DFT results

Formula, Space group, Case, Theory, Bulk modulus [GPa], experiment
ordered ZrS0.5Se1.5, P3m1, -, PBE+D3(BJ), 38, -
Hf4CN3, C2/m, -, PET-OMat-S (machine-learned potential), 250, -
Ga4PAsBiSb, Cm, 1 + 1 superlattice, PET-OMat-S (machine-learned potential), 49, -
Ba4BiSb, I4mm, "superlattice, 1/1 stacking", WC, 29, -
Al2LaSbO6, P4/mmm, "superlattice, 1/1 stacking", MACE-MPA-0 (machine-learned potential), 181, -
zinc-blende aluminium phosphide, F-43m, -, DFT (PBEsol), 87, bulk modulus 95 GPa
MnCoPtNi, P4/mmm, -, PET-OMat-S (machine-learned potential), 166, -
Pt2NiPdGe4, Pm, "superlattice, 1/1 stacking", SevenNet-l3i5 (machine-learned potential), 130, -
Mn3Cu3Sn2, P-6m2, "superlattice, 1/1 stacking", MACE-MPA-0 (machine-learned potential), 73, -
Cd3ZnTe2Se2, Pm, -, PET-OMAD-S+D3(BJ) (machine-learned potential), 52, -
B2 potassium chloride, Pm-3m, -, r2SCAN+D3(BJ), 25, "bulk modulus 28.7 GPa (B2, powder, isothermal, high-pressure phase, extrapolated to zero pressure, derivative assumed 4, static compression)"
gallium(III) arsenide, -, -, DFT (PBEsol), 68, bulk modulus 75 GPa (cubic)
In6PNAs4, Pmm2, 1 + 1 superlattice, DFT (PBEsol), 64, -
ordered Cd0.5Hg0.5S0.75Se0.25, Pmm2, "superlattice, 2/2 stacking", Stillinger-Weber (force field), 61, -
ordered Cd0.25Hg0.25Zn0.5Se0.5Te0.5, Pmm2, "superlattice, 1/1 stacking", Stillinger-Weber (force field), 55, -
Ti2TaCrC2, P63/mmc, -, PET-OMat-S (machine-learned potential), 234, -